DFT results

Crystal; Symmetry; Case; Functional; Mean hole mass by G0W0 [mₑ]
BiMgCdAlTe2; No. 156; start: r²SCAN, carriers: holes; G0W0 from r2SCAN, with spin-orbit coupling where it matters, averaged at 300 K, over all directions; 0.14